Computed values

Task: estimate the r2SCAN result for Ru (space group P63/mmc) (uniaxial tension along [2-1-10] superimposed on a constant hydrostatic tensile stress of 2 GPa, other stress components relaxed, stress and strain relative to the hydrostatic state).
Answer: dilatation at 1% applied strain in tension 0.5 %, dilatation at 2.5% applied strain in tension 1.3 %, dilatation at 5% applied strain in tension 2.7 %, dilatation at 7.5% applied strain in tension 3.8 %, dilatation at 10% applied strain in tension 4.9 % and dilatation at 12.5% applied strain in tension 5.6 %

Q: What does r2SCAN give for C (space group Fd-3m) (under [111] uniaxial compressive stress)?
A: The (V − V0)/V0 at 24% strain in compression is -17.8 %, the (V − V0)/V0 at 26% strain in compression is -18.3 %, the (V − V0)/V0 at 27.2% strain in compression is -17.5 %, the (V − V0)/V0 at 27.7% strain in compression is -17.1 %, the (V − V0)/V0 at 28% strain in compression is -16.8 % and the (V − V0)/V0 at 28.5% strain in compression is -16.3 %.

Q: What does r2SCAN give for TaC (space group Fm-3m) ([100] tensile deformation with full transverse and shear relaxation)?
A: The dilatation at 1% applied strain in tension is 0.7 %, the dilatation at 2.5% applied strain in tension is 1.8 % and the dilatation at 5% applied strain in tension is 3.5 %.

Task: estimate the r2SCAN result for Si (space group Fd-3m) (in shear on (111) along [-1-12], other stresses relaxed).
Answer: relative volume change at 1.4% shear strain 0.0 %, relative volume change at 3.5% shear strain 0.0 %, relative volume change at 7% shear strain -0.1 %, relative volume change at 10.5% shear strain -0.2 %, relative volume change at 14% shear strain -0.3 % and relative volume change at 17.5% shear strain -0.6 %

Q: What does r2SCAN give for InP (space group F-43m) ((111)[11-2] shear with a fixed superimposed hydrostatic pressure of 4 GPa, other stresses relaxed to their hydrostatic values, stress and strain in excess of the hydrostatic preload)?
A: The relative volume change at 21% shear strain is -1.5 %, the relative volume change at 24.5% shear strain is -2.1 %, the relative volume change at 28% shear strain is -2.8 %, the relative volume change at 31.5% shear strain is -3.5 %, the relative volume change at 35% shear strain is -4.4 % and the relative volume change at 38.5% shear strain is -5.4 %.

Task: estimate the r2SCAN result for W (space group Im-3m) (uniaxial tension along [100] superimposed on a constant hydrostatic pressure of 8 GPa, other stress components relaxed, stress and strain relative to the hydrostatic state).
Answer: dilatation at 1% applied strain in tension 0.4 %, dilatation at 2.5% applied strain in tension 1.1 %, dilatation at 5% applied strain in tension 2.1 %, dilatation at 7.5% applied strain in tension 3.1 %, dilatation at 10% applied strain in tension 3.9 % and dilatation at 12.5% applied strain in tension 4.4 %

Q: What does r2SCAN give for Rh (space group Fm-3m) (stretched equally in all directions within (100), thickness unconstrained) (remark: run without spin, though a magnetic state lies lower at the highest stress; past the first instability in r2SCAN)?
A: The relative volume change at 8% biaxial strain is 8.0 %, the relative volume change at 9.3% biaxial strain is 8.8 %, the relative volume change at 10% biaxial strain is 9.1 %, the relative volume change at 10.5% biaxial strain is 9.1 %, the relative volume change at 11% biaxial strain is 9.0 % and the relative volume change at 12% biaxial strain is 8.2 %.

Task: estimate the r2SCAN result for Ge (space group Fd-3m) (shear plane (111), shear direction [11-2], isotropic tension held at 2 GPa, remaining stresses relaxed, with the hydrostatically expanded crystal as the stress and strain reference).
Answer: relative volume change at 1.4% shear strain 0.0 %, relative volume change at 3.5% shear strain 0.0 %, relative volume change at 7% shear strain 0.0 %, relative volume change at 10.5% shear strain 0.0 %, relative volume change at 14% shear strain 0.0 % and relative volume change at 17.5% shear strain -0.2 %

Q: What does r2SCAN give for AlN (space group P63mc) (B4 structure, fully relaxed (pure) shear in the (0001)[1-100] system)?
A: The relative volume change at 21% shear strain is -0.9 %, the relative volume change at 24.5% shear strain is -1.4 %, the relative volume change at 28% shear strain is -2.2 %, the relative volume change at 31.5% shear strain is -3.1 % and the relative volume change at 35% shear strain is -4.4 %.

Q: What does r2SCAN give for Al (space group Fm-3m) (uniaxial tension along [111] superimposed on a constant hydrostatic pressure of 8 GPa, other stress components relaxed, stress and strain relative to the hydrostatic state)?
A: The dilatation at 15% applied strain in tension is 9.2 % and the dilatation at 17.5% applied strain in tension is 11.0 %.

Task: estimate the r2SCAN result for Ta (space group Im-3m) (under [111] uniaxial compressive stress) (remark: past the first instability in r2SCAN).
Answer: (V − V0)/V0 at 10% strain in compression -2.4 %, (V − V0)/V0 at 12% strain in compression -3.0 %, (V − V0)/V0 at 14% strain in compression -4.0 %, (V − V0)/V0 at 16% strain in compression -5.1 %, (V − V0)/V0 at 18% strain in compression -6.0 % and (V − V0)/V0 at 20% strain in compression -7.3 %

Q: What does r2SCAN give for SiC (space group P63mc) (polytype 4H, tensile axis [2-1-10], other σij = 0)?
A: The dilatation at 30% applied strain in tension is 17.0 %, the dilatation at 32.5% applied strain in tension is 17.6 %, the dilatation at 35% applied strain in tension is 18.1 % and the dilatation at 37.5% applied strain in tension is 18.5 %.

Q: What does r2SCAN give for an ordered substitutional alloy with C occupying 1/8 of the Ga sites in GaAs (space group F-43m) (electrically neutral F-43m cell of Ga7CAs8, shear loading along [11-2] on (111), fully relaxed apart from the imposed shear)?
A: The relative volume change at 1.4% shear strain is 0.0 %, the relative volume change at 3.5% shear strain is 0.0 %, the relative volume change at 7% shear strain is -0.1 %, the relative volume change at 10.5% shear strain is -0.3 %, the relative volume change at 14% shear strain is -0.5 % and the relative volume change at 17.5% shear strain is -0.9 %.

Q: What does r2SCAN give for SiO2 (space group P3121) (α-quartz structure, in biaxial tension in (0001), equal strains in the plane, free along its normal)?
A: The relative volume change at 14% biaxial strain is 13.9 %, the relative volume change at 16% biaxial strain is 13.9 %, the relative volume change at 18% biaxial strain is 13.4 %, the relative volume change at 20% biaxial strain is 12.5 %, the relative volume change at 22% biaxial strain is 11.3 % and the relative volume change at 24% biaxial strain is 9.7 %.

Task: estimate the r2SCAN result for Al2O3 (space group R-3c) (α-Al2O3 structure type, uniaxial deformation normal to the (11-20) plane, no Poisson relaxation) (remark: past the first instability in r2SCAN).
Answer: dilatation at 15% applied strain in tension 15.0 %, dilatation at 16.5% applied strain in tension 16.5 % and dilatation at 18% applied strain in tension 18.0 %

Q: What does r2SCAN give for HfO2 (space group P21/c) (baddeleyite form, lattice parameters a < b < c, monoclinic angle β = 100°, under (110)[001] shear stress only)?
A: The relative volume change at 1.4% shear strain is -0.1 %, the relative volume change at 3.5% shear strain is -0.2 %, the relative volume change at 7% shear strain is -0.4 %, the relative volume change at 10.5% shear strain is -0.5 %, the relative volume change at 12.2% shear strain is -0.3 % and the relative volume change at 13.1% shear strain is 0.0 %.

Q: What does r2SCAN give for Si3N4 (space group P63/m) (β-Si3N4-type structure, in uniaxial strain normal to (10-10), lateral lattice held)?
A: The dilatation at 1.2% applied strain in tension is 1.2 %, the dilatation at 3% applied strain in tension is 3.0 %, the dilatation at 6% applied strain in tension is 6.0 %, the dilatation at 9% applied strain in tension is 9.0 %, the dilatation at 12% applied strain in tension is 12.0 % and the dilatation at 15% applied strain in tension is 15.0 %.

Q: What does r2SCAN give for MoSi2 (space group I4/mmm) (C11b structure, in uniaxial strain normal to (110), lateral lattice held) (remark: past the first instability in r2SCAN)?
A: The dilatation at 12% applied strain in tension is 12.0 %, the dilatation at 15% applied strain in tension is 15.0 %, the dilatation at 18% applied strain in tension is 18.0 %, the dilatation at 21% applied strain in tension is 21.0 %, the dilatation at 24% applied strain in tension is 24.0 % and the dilatation at 27% applied strain in tension is 27.0 %.

Q: What does r2SCAN give for TiN (space group Fm-3m) (in shear on (111) along [-1-12], other stresses relaxed) (remark: past the first instability in r2SCAN)?
A: The relative volume change at 17.5% shear strain is 2.4 %, the relative volume change at 21% shear strain is 3.5 %, the relative volume change at 24.5% shear strain is 4.7 % and the relative volume change at 28% shear strain is 6.0 %.

Task: estimate the r2SCAN result for RuAl (space group Pm-3m) (under [100] uniaxial compressive stress) (remark: the structure may change to another form before the highest stress; past the first instability in r2SCAN).
Answer: (V − V0)/V0 at 19.5% strain in compression -4.1 %, (V − V0)/V0 at 20% strain in compression -3.5 %, (V − V0)/V0 at 22% strain in compression -2.3 %, (V − V0)/V0 at 24% strain in compression -1.5 %, (V − V0)/V0 at 26% strain in compression -1.0 % and (V − V0)/V0 at 28% strain in compression -1.1 %

Q: What does r2SCAN give for Nb (space group Im-3m) (shear plane (110), shear direction [1-11], remaining stresses zero) (remark: the structure may change to another form before the highest stress)?
A: The relative volume change at 17.5% shear strain is 0.8 %, the relative volume change at 21% shear strain is 1.2 %, the relative volume change at 22.8% shear strain is 1.4 % and the relative volume change at 24.5% shear strain is 1.5 %.

Q: What does r2SCAN give for La2O3 (space group P-3m1) (A-type structure, in tension along [0001], other stresses relaxed)?
A: The dilatation at 15% applied strain in tension is 8.2 %, the dilatation at 16.2% applied strain in tension is 9.0 % and the dilatation at 17.5% applied strain in tension is 9.9 %.

Q: What does r2SCAN give for AuAl2 (space group Fm-3m) (CaF2 prototype, tensile axis ∥ [110], all other σij = 0)?
A: The dilatation at 1% applied strain in tension is 0.3 %, the dilatation at 2.5% applied strain in tension is 1.0 %, the dilatation at 5% applied strain in tension is 2.2 %, the dilatation at 7.5% applied strain in tension is 3.6 %, the dilatation at 10% applied strain in tension is 5.2 % and the dilatation at 12.5% applied strain in tension is 6.8 %.

Q: What does r2SCAN give for ZnO (space group P63mc) (B4 structure, fully relaxed (pure) shear in the (11-20)[0001] system)?
A: The relative volume change at 21% shear strain is -2.0 % and the relative volume change at 24.5% shear strain is -2.9 %.

Q: What does r2SCAN give for Mo (space group Im-3m) ([221] tensile deformation with full transverse and shear relaxation) (remark: past the first instability in r2SCAN)?
A: The dilatation at 22.5% applied strain in tension is 8.9 %, the dilatation at 25% applied strain in tension is 9.8 % and the dilatation at 27.5% applied strain in tension is 10.4 %.

Q: What does PBEsol give for Fe (space group Im-3m) ([111] tensile deformation with full transverse and shear relaxation) (remark: past the first instability in PBEsol)?
A: The dilatation at 25% applied strain in tension is 13.0 %, the dilatation at 27.5% applied strain in tension is 14.3 %, the dilatation at 30% applied strain in tension is 15.5 %, the dilatation at 32.5% applied strain in tension is 16.7 % and the dilatation at 35% applied strain in tension is 17.7 %.

Task: estimate the r2SCAN result for WSi2 (space group I4/mmm) (C11b-type, uniaxial deformation normal to the (110) plane, zero transverse strain).
Answer: dilatation at 1.2% applied strain in tension 1.2 %, dilatation at 3% applied strain in tension 3.0 %, dilatation at 6% applied strain in tension 6.0 % and dilatation at 9% applied strain in tension 9.0 %

Q: What does r2SCAN give for NiSi (space group Pnma) (MnP-type structure, axes b < a < c, in biaxial tension in (010), equal strains in the plane, free along its normal)?
A: The relative volume change at 20% biaxial strain is 14.6 %.

Q: What does r2SCAN give for LiTaO3 (space group R3c) (LiNbO3-type, uniaxial tension along [0001], other stress components relaxed) (remark: past the first instability in r2SCAN)?
A: The dilatation at 15% applied strain in tension is 8.3 %, the dilatation at 17.5% applied strain in tension is 10.2 %, the dilatation at 20% applied strain in tension is 12.5 %, the dilatation at 22.5% applied strain in tension is 15.0 %, the dilatation at 25% applied strain in tension is 17.5 % and the dilatation at 27.5% applied strain in tension is 20.3 %.

Q: What does r2SCAN give for CoSi2 (space group Fm-3m) (fluorite-type structure, in tension along [111], other stresses relaxed) (remark: the structure may change to another form before the highest stress)?
A: The dilatation at 9.4% applied strain in tension is 3.3 %, the dilatation at 10% applied strain in tension is 3.4 %, the dilatation at 12.5% applied strain in tension is 4.7 %, the dilatation at 15% applied strain in tension is 6.1 %, the dilatation at 17.5% applied strain in tension is 7.5 % and the dilatation at 20% applied strain in tension is 9.1 %.

Task: estimate the r2SCAN result for Cu (space group Fm-3m) (shear plane (001), shear direction [110], remaining stresses zero) (remark: past the first instability in r2SCAN).
Answer: relative volume change at 17.5% shear strain 2.2 %, relative volume change at 21% shear strain 2.9 %, relative volume change at 24.5% shear strain 3.6 % and relative volume change at 28% shear strain 4.3 %

Task: estimate the r2SCAN result for NiAl (space group Pm-3m) ([211] tensile deformation with full transverse and shear relaxation).
Answer: dilatation at 1% applied strain in tension 0.4 %, dilatation at 2.5% applied strain in tension 1.0 %, dilatation at 5% applied strain in tension 2.0 %, dilatation at 7.5% applied strain in tension 2.8 %, dilatation at 10% applied strain in tension 3.5 % and dilatation at 12.5% applied strain in tension 4.1 %